Simulation summary

When Au2SnSb [P4/mmm, no. 123] is calculated with optB88-vdW, the density of states within about 0.2 eV of the Fermi energy is 0.463 states/eV per atom, the mean carrier speed at the Fermi energy is 10.92 10⁵ m/s, the modulus of rigidity (Hill average) is 13.27 GPa, the Hill Young's modulus EH is 37.59 GPa, the elastic stiffness coefficient c11 is 98.25 GPa and the elastic stiffness coefficient c12 is 91.55 GPa.